a-InZnO (In:Zn = 1:1), In atom (bonded to 5 O; 3.03 Å from the defect) at interstitial H (charge -1; as a hydroxyl; nearest metals Zn at 2.5 Å, Zn at 2.7 Å, In at 2.8 Å, In at 2.8 Å and In at 3.0 Å)
functional: LAK on r²SCAN geometries
remark: such values missed their lab check, which had only other elements; a learned potential made the glass; it may ionize in a larger cell; metals trap two of the electrons, and in HSE06 such forms are almost never as stable as charge +1; the sign means little, as η is near 1
¹¹⁵In quadrupole coupling C_Q (eQV_zz/h): -162 MHz

amorphous In-Zn oxide (In:Zn = 2:1), In atom (bonded to 5 O and 1 H; to 5 O without the defect; 2.04 Å from the defect) at an O vacancy holding one H (charge +1; as H on metal; the missing O was bonded to 3 In and 1 Zn; nearest metals Zn at 2.0 Å, In at 2.1 Å, In at 2.2 Å, In at 2.8 Å and In at 3.5 Å)
functional: HSE06 on r²SCAN geometries
remark: such values missed their lab check, which had only other elements; a learned potential made the glass
¹¹⁵In quadrupole coupling C_Q (eQV_zz/h): 163 MHz

amorphous multicomponent oxide with In, Ga and Zn cations in a mole ratio of 1:2:1, In atom (bonded to 5 O; 3.27 Å from the defect) at an O vacancy holding one H (charge +1; as H on metal; the missing O was bonded to 1 In and 2 Ga; nearest metals Ga at 1.8 Å, In at 2.3 Å, Zn at 2.8 Å, Zn at 2.8 Å and Zn at 3.1 Å)
functional: r2SCAN
remark: such values missed their lab check, which had only other elements; a learned potential made the glass
¹¹⁵In quadrupole coupling C_Q (eQV_zz/h): -277 MHz
EFG tensor asymmetry: 0.86

a-InZnO (In:Zn = 1:2), In atom (bonded to 5 O; to 6 O without the defect; 2.65 Å from the defect) at an O vacancy with two H 4.3 Å away (charge 0; as two H on metals; the missing O was bonded to 4 In; the metals nearest to the vacant site are In at 2.2 Å, In at 2.7 Å, In at 2.7 Å, In at 2.9 Å and Zn at 3.0 Å)
functional: HSE06 on r²SCAN geometries
remark: such values missed their lab check, which had only other elements; a learned potential made the glass; includes a lasting rearrangement of the glass
¹¹⁵In quadrupole coupling C_Q (eQV_zz/h): 362 MHz

a-InGaO (In:Ga = 2:1), In atom (bonded to 6 O at 2.06 to 2.34 Å), no defects, quench #7
functional: LAK on r²SCAN geometries
remark: such values missed their lab check, which had only other elements; a learned potential made the glass
¹¹⁵In quadrupole coupling C_Q (eQV_zz/h): -315 MHz

non-crystalline In2O3, In atom (bonded to 6 O at 2.05 to 2.39 Å), no defects, quench #6
functional: LAK on r²SCAN geometries
remark: such values missed their lab check, which had only other elements; a learned potential made the glass
¹¹⁵In quadrupole coupling C_Q (eQV_zz/h): -265 MHz

amorphous multicomponent oxide with In, Ga and Zn cations in a mole ratio of 1:1:4, In atom (bonded to 4 O and 1 H; to 4 O without the defect; 2.10 Å from the defect) at an O vacancy holding two H (charge 0; as two H on metals; the missing O was bonded to 1 In, 1 Ga and 2 Zn; nearest metals Ga at 1.8 Å, Zn at 2.1 Å, In at 2.4 Å, Zn at 2.6 Å and Ga at 3.3 Å)
functional: LAK on r²SCAN geometries
remark: such values missed their lab check, which had only other elements; a learned potential made the glass
¹¹⁵In quadrupole coupling C_Q (eQV_zz/h): -137 MHz

a-InGaO (In:Ga = 1:5), In atom (bonded to 6 O; 3.69 Å from the defect) at interstitial H (charge -1; as H on metal; nearest metals Ga at 1.5 Å, In at 2.2 Å, Ga at 2.7 Å, Ga at 3.1 Å and Ga at 3.2 Å)
functional: LAK on r²SCAN geometries
remark: such values missed their lab check, which had only other elements; a learned potential made the glass; usually not the lowest form at this charge
¹¹⁵In quadrupole coupling C_Q (eQV_zz/h): 233 MHz

amorphous multicomponent oxide with In, Ga and Zn cations in a mole ratio of 2:3:1, In atom (neighbours O at 2.13, 2.16, 2.18, 2.19, 2.26 and 2.26 Å; nearest metal Zn at 2.86 Å; 2.67 Å from the defect) at interstitial H (charge +1; as a hydroxyl; nearest metals Ga at 2.6 Å, Zn at 2.6 Å, In at 2.7 Å, In at 2.7 Å and In at 2.7 Å)
functional: r2SCAN
remark: such values missed their lab check, which had only other elements; a learned potential made the glass; the structure isn't a minimum in HSE06; includes a lasting rearrangement of the glass
¹¹⁵In quadrupole coupling C_Q (eQV_zz/h): 150 MHz
EFG tensor asymmetry: 0.53

non-crystalline InGaZnO4, In atom (bonded to 5 O; to 6 O without the defect; 2.37 Å from the defect) at an O vacancy with one H 4.1 Å away (charge -1; as H on metal; the missing O was bonded to 2 Ga and 1 Zn; the metals nearest to the vacant site are In at 2.0 Å, In at 2.1 Å, In at 2.4 Å, Ga at 2.8 Å and Ga at 3.5 Å)
functional: HSE06 on r²SCAN geometries
remark: such values missed their lab check, which had only other elements; a learned potential made the glass; it may ionize in a larger cell; metals trap two of the electrons, and in HSE06 such forms are almost never as stable as charge +1
¹¹⁵In quadrupole coupling C_Q (eQV_zz/h): -365 MHz

amorphous multicomponent oxide with In, Ga and Zn cations in a mole ratio of 10:1:1, In atom (bonded to 5 O; to 6 O without the defect; 2.17 Å from the defect) at an O vacancy (charge 0; the missing O was bonded to 3 In; nearest metals In at 2.1 Å, In at 2.2 Å, In at 2.8 Å, In at 3.6 Å and In at 3.6 Å)
functional: LAK on r²SCAN geometries
remark: such values missed their lab check, which had only other elements; a learned potential made the glass; it may ionize in a larger cell; includes a lasting rearrangement of the glass
¹¹⁵In quadrupole coupling C_Q (eQV_zz/h): 247 MHz

a-InZnO (In:Zn = 1:3), In atom (bonded to 6 O at 2.05 to 2.43 Å), no defects, quench #6
functional: r²SCAN with semicore states
remark: such values missed their lab check, which had only other elements; a learned potential made the glass; the sign means little, as η is near 1
¹¹⁵In quadrupole coupling C_Q (eQV_zz/h): 215 MHz

a-InGaO (In:Ga = 1:1), In atom (neighbours O at 2.12, 2.14, 2.15 and 2.23 Å; H at 1.80 Å; nearest metal In at 3.24 Å; 1.8 Å from the defect) at an O vacancy holding two H (charge 0; as two H on metals; the missing O was bonded to 2 In and 2 Ga; nearest metals Ga at 2.2 Å, Ga at 2.2 Å, In at 2.3 Å, In at 2.8 Å and In at 3.4 Å)
functional: r2SCAN
remark: such values missed their lab check, which had only other elements; a learned potential made the glass
¹¹⁵In quadrupole coupling C_Q (eQV_zz/h): 267 MHz
EFG tensor asymmetry: 0.81

amorphous In-Zn oxide (In:Zn = 5:1), In atom (bonded to 6 O; 2.71 Å from the defect) at interstitial H (charge +1; as a hydroxyl; nearest metals Zn at 2.4 Å, In at 2.6 Å, In at 2.7 Å, In at 3.0 Å and In at 3.1 Å)
functional: LAK on r²SCAN geometries
remark: such values missed their lab check, which had only other elements; a learned potential made the glass
¹¹⁵In quadrupole coupling C_Q (eQV_zz/h): 189 MHz

amorphous multicomponent oxide with In, Ga and Zn cations in a mole ratio of 1:1:2, In atom (bonded to 5 O; 3.74 Å from the defect) at an O vacancy (charge +2; the missing O was bonded to 2 In and 2 Zn; nearest metals Zn at 2.3 Å, In at 2.3 Å, In at 2.4 Å, Zn at 2.9 Å and Zn at 3.2 Å)
functional: r2SCAN
remark: such values missed their lab check, which had only other elements; a learned potential made the glass; includes a lasting rearrangement of the glass
¹¹⁵In quadrupole coupling C_Q (eQV_zz/h): -190 MHz
EFG tensor asymmetry: 0.75

a-InGaO (In:Ga = 1:2), In atom (bonded to 4 O at 2.04 to 2.16 Å), no defects, quench #4
functional: r²SCAN with semicore states
remark: such values missed their lab check, which had only other elements; a learned potential made the glass
¹¹⁵In quadrupole coupling C_Q (eQV_zz/h): -233 MHz

amorphous multicomponent oxide with In, Ga and Zn cations in a mole ratio of 4:1:1, In atom (bonded to 6 O at 2.07 to 2.51 Å), no defects, quench #7
functional: r²SCAN with semicore states
remark: such values missed their lab check, which had only other elements; a learned potential made the glass; the sign means little, as η is near 1
¹¹⁵In quadrupole coupling C_Q (eQV_zz/h): 108 MHz

amorphous multicomponent oxide with In, Ga and Zn cations in a mole ratio of 3:1:2, In atom (neighbours O at 2.05, 2.08, 2.09, 2.14 and 2.29 Å; nearest metal Ga at 3.03 Å; 2.59 Å from the defect) at an O vacancy (charge +2; the missing O was bonded to 1 In, 1 Ga and 1 Zn; nearest metals Zn at 1.8 Å, Ga at 2.0 Å, In at 2.6 Å, In at 3.3 Å and In at 3.4 Å)
functional: r2SCAN
remark: such values missed their lab check, which had only other elements; a learned potential made the glass; the structure isn't a minimum in HSE06
¹¹⁵In quadrupole coupling C_Q (eQV_zz/h): 260 MHz
EFG tensor asymmetry: 0.36

amorphous multicomponent oxide with In, Ga and Zn cations in a mole ratio of 5:1:6, In atom (bonded to 5 O; 4.00 Å from the defect) at an O vacancy with one H 2.5 Å away (charge -1; as H on metal; the missing O was bonded to 3 In; the metals nearest to the vacant site are In at 1.9 Å, In at 2.2 Å, In at 2.4 Å, In at 2.5 Å and Ga at 3.6 Å)
functional: HSE06 on r²SCAN geometries
remark: such values missed their lab check, which had only other elements; a learned potential made the glass; it may ionize in a larger cell; metals trap two of the electrons, and in HSE06 such forms are almost never as stable as charge +1; includes a lasting rearrangement of the glass
¹¹⁵In quadrupole coupling C_Q (eQV_zz/h): -189 MHz

a-InZnO (In:Zn = 1:5), In atom (bonded to 5 O; 2.91 Å from the defect) at interstitial H (charge +1; as a hydroxyl; nearest metals Zn at 2.3 Å, Zn at 2.4 Å, In at 2.5 Å, In at 2.7 Å and Zn at 2.9 Å)
functional: HSE06 on r²SCAN geometries
remark: such values missed their lab check, which had only other elements; a learned potential made the glass
¹¹⁵In quadrupole coupling C_Q (eQV_zz/h): 298 MHz

amorphous multicomponent oxide with In, Ga and Zn cations in a mole ratio of 1:4:1, In atom (bonded to 6 O; 3.95 Å from the defect) at an O vacancy (charge +2; the missing O was bonded to 1 In and 2 Ga; nearest metals Ga at 2.1 Å, In at 2.1 Å, Ga at 2.6 Å, Ga at 3.0 Å and In at 3.5 Å)
functional: r2SCAN
remark: such values missed their lab check, which had only other elements; a learned potential made the glass
¹¹⁵In quadrupole coupling C_Q (eQV_zz/h): -130 MHz
EFG tensor asymmetry: 0.51

amorphous multicomponent oxide with In, Ga and Zn cations in a mole ratio of 2:1:3, In atom (bonded to 6 O; 2.52 Å from the defect) at interstitial H (charge +1; as a hydroxyl; nearest metals Zn at 2.4 Å, Zn at 2.5 Å, In at 2.5 Å, Ga at 2.7 Å and In at 2.7 Å)
functional: r2SCAN
remark: such values missed their lab check, which had only other elements; a learned potential made the glass; includes a lasting rearrangement of the glass
¹¹⁵In quadrupole coupling C_Q (eQV_zz/h): 74 MHz
EFG tensor asymmetry: 0.56

amorphous multicomponent oxide with In, Ga and Zn cations in a mole ratio of 3:1:1, In atom (bonded to 6 O; 2.88 Å from the defect) at an O vacancy holding two H (charge 0; as two H on metals; the missing O was bonded to 4 In; nearest metals In at 2.1 Å, In at 2.2 Å, In at 2.4 Å, In at 2.6 Å and In at 3.8 Å)
functional: LAK on r²SCAN geometries
remark: such values missed their lab check, which had only other elements; a learned potential made the glass; the structure isn't a minimum in HSE06
¹¹⁵In quadrupole coupling C_Q (eQV_zz/h): 227 MHz

amorphous multicomponent oxide with In, Ga and Zn cations in a mole ratio of 1:3:2, In atom (with a share of the trapped electrons; neighbours O at 2.08, 2.16, 2.24 and 2.35 Å; nearest metal Ga at 2.70 Å; 2.13 Å from the defect) at an O vacancy with one H 3.8 Å away (charge -1; as H on metal; the missing O was bonded to 3 Ga; the metals nearest to the vacant site are Ga at 1.4 Å, In at 2.1 Å, Zn at 2.4 Å, Ga at 3.3 Å and Ga at 3.4 Å)
functional: LAK on r²SCAN geometries
remark: such values missed their lab check, which had only other elements; a learned potential made the glass; metals trap two of the electrons, and in HSE06 such forms are almost never as stable as charge +1
¹¹⁵In quadrupole coupling C_Q (eQV_zz/h): -270 MHz
EFG tensor asymmetry: 0.31